WC run on InSbO₃ (space group R3m, #160) finished: computed bandgap energy = 2.64 eV